DFT results

At the PET-MAD-S 1.6+D3(BJ) (machine-learned potential) level, rock-salt LiH (uniaxial strain ∥ [111]: -2%) shows a ΔE vs. the undeformed cell of 1.082 meV/atom and a tension-positive uniaxial stress of -2.256 GPa.

According to DFT (PBE), W4Ag in I4/mmm has a density of states within about 0.2 eV of the Fermi energy of 0.917 states/eV per atom, an orientationally averaged unscreened plasma frequency of 3.852 eV, an ab-plane unscreened plasma frequency of 3.665 eV, a Drude plasma energy ħω_p along the c axis of 4.202 eV, a ρ × λ (directional average) of 11.59 10⁻¹⁶ Ω m² and an in-plane ρλ product of 12.28 10⁻¹⁶ Ω m².